compound	symmetry	system	functional	remark	result
monoclinic Sr-Ir-Zn compound SrIr5Zn7	#5	neutral vacancy on the iridium sublattice (next to 4 Ir and 6 Zn), 26 atoms/cell	r²SCAN	-	mean radial displacement of the defect's first coordination shell (positive outward) 0.010 angstrom; largest displacement of a host atom 0.186 angstrom
CsBaIrH6	F-43m	Sn substituting for Ir, 1 in 8	r²SCAN+rVV10	-	computed largest energy gap near the Fermi level 2.655 eV; computed energy separation between the highest filled and lowest empty states 0.172 eV
triclinic scandium cobalt silicide Sc2Co2Si	#2	-	vdW-DF3-opt1	-	density of states within about 0.4 eV of the Fermi energy 0.844 states/eV per atom
hexagonal Ca3As2P	#189	scandium replacing calcium (site 2 of 2), 1/18 substitution	GGA-PBEsol	-	density of states within about 0.4 eV of the Fermi energy 0.150 states/eV per atom
tetragonal iridium gold silicide Ir2AuSi2	#139	(101) surface plane, d_slab = 3.5 Å	PET-OMAD-S (machine-learned potential)	-	surface energy 1.85 J/m^2
triclinic K2In2I5Br	#1	-	PET-OMAD-S+D3(BJ) (machine-learned potential)	-	G_H 4.36 GPa; Hill-averaged Young's modulus 12.05 GPa; max. Γ phonon freq. (computed cell) 143.8 1/cm; mixing enthalpy with respect to R3 KInI3 and R3 KInBr3 2.731 meV/atom; Poisson's ratio (Hill) 0.381; polycrystalline P-wave velocity 2.263 km/s
monoclinic platinum palladium selenide PtPdSe4	#12	2D form, 2L	LDA	-	density of states within about 0.2 eV of the Fermi energy 0.355 states/eV per atom
trigonal cesium strontium bismuth bromide CsSrBiBr6	#149	-	GGA-PBEsol	-	heat of formation -1.60 eV/atom
WC-type MoN	P-6m2	Sc substituting for Mo, 25% Sc	r²SCAN	-	cell length a 2.898 angstrom; length of lattice vector c 2.814 angstrom; mean distance between the dopant and its 6 nearest neighbours 2.213 angstrom; per-atom volume change ΔV/V_0 1.784 %
tetragonal rubidium silver carbide RbAgC2	#123	-	DD-PBE0	-	computed largest energy gap near the Fermi level 4.772 eV; computed energy separation between the highest filled and lowest empty states 4.772 eV
V5Al3	I4/mmm	(100) surface, 9.1 Å film	HISS	doubtful: it includes the strain energy of another functional's geometry	surface energy 2.27 J/m^2
monoclinic In3Ga5Se6S2	#6	neutral vacancy on the sulfur sublattice (next to 3 Ga), 32 atoms/cell	HSE06+D3(BJ)	doubtful: the cell, or its vacuum, may be too small for this result	computed largest energy gap near the Fermi level 1.259 eV; computed energy separation between the highest filled and lowest empty states 1.259 eV